Computed values

- AlCuIr2 (#225): MS0 formation energy -0.37 eV/atom